Q: What does r2SCAN give for amorphous Ni78P14W8 (remark: a learned potential made the glass)?
A: The isochoric specific heat capacity from harmonic phonons at 500 K is 0.371 J/(g K) and the isochoric specific heat capacity from harmonic phonons at 600 K is 0.375 J/(g K).

Task: estimate the r²SCAN+rVV10 result for melt-quenched amorphous 52.9ZnO-14.9In2O3-17.2SiO2-14.9MgO (mol%) (remark: a learned potential made the glass).
Answer: minimum thermal conductivity at 300 K (Cahill-Pohl model) 0.99 W/(m·K), glass-limit thermal conductivity from Cahill's formula for T ≫ Θ_D 1.1 W/(m·K), longitudinal sound velocity 5.46 km/s and shear wave speed 2.72 km/s

Task: estimate the r²SCAN+rVV10 result for melt-quenched amorphous Ge20Te74Se6 (remark: a learned potential made the glass).
Answer: mean Born effective charge (BEC) on germanium atoms 2.10 e, mean Born effective charge (BEC) on selenium atoms -1.79 e and mean Born effective charge (BEC) on tellurium atoms -0.42 e

Q: What does r²SCAN+rVV10 give for amorphous Si61Ca39 oxynitride with 45% N (remark: a learned potential made the glass)?
A: The mass density ρ_m is 2.89 g cm⁻³.